Computed values

Task: estimate the DD-r2SCANH result for tetragonal scandium lead tantalum oxide (ScPb2TaO6) [I4/m].
Answer: calculated band gap Eg 3.76 eV